Computed values

r²SCAN ΔSCF on r²SCAN+rVV10 geometries run on structurally distorted (100)-oriented cubic TaN with a bare surface, surface Ta atom (bonded to 5 N, and to F of the adsorbate; 0.5 Å below the adsorbate-free surface's top heavy atom) beside reacted CF3 (split into CF2 (on Ta) and F (on Ta)), at a coverage of 0.65/nm² (remark: its lab check passed, but had no case like this; the thin slab distorts; the surface is metastable, as it has a lower form; the slab is probably too thin, so it may be 0.4 eV off; its calibration, in a metal, may not carry over; other products may be lower) finished: Ta 4f7/2 binding energy (referenced to the Fermi level, calibrated to one measured line) = 24.35 eV
HSE06 ΔSCF on r²SCAN+rVV10 geometries run on amorphous Ta2O5 with 4.7 OH per nm², Ta atom (in Cl3Ta; bonded to 3 Cl, and to 3 O of the surface) of the adsorbed product of the step O-H* + O-TaCl4* → (O)2TaCl3* + HCl (earlier: TaCl5 binds at O-H and loses Cl as HCl), coverage 0.79 per nm² (remark: its lab check passed, but had no case like this; one small patch, and a learned potential made the glass; the surface is metastable, as it has a lower form; its calibration, in a metal, may not carry over; the product may have lower forms; less sure for a transition metal in a compound) finished: binding energy E_b of the tantalum 4f7/2 level with respect to the vacuum level of the surface without adsorbates (calibrated to one measured line) = 30.70 eV
PBEsol ΔSCF on r²SCAN+rVV10 geometries run on bare Ta(110) surface, surface Ta atom (bonded to 10 Ta, and to Ge of the adsorbate; 0.1 Å above the adsorbate-free surface's top heavy atom) beside reacted GeH4 (split into GeH (on Ta) and 3 × H (on Ta)), at a coverage of 0.81/nm² (remark: its lab check passed, but had no case like this; other products may be lower) finished: Ta 4f7/2 binding energy (referenced to the Fermi level, calibrated to one measured line) = 22.04 eV, Ta 4f7/2 BE shift from the substrate signal = 0.48 eV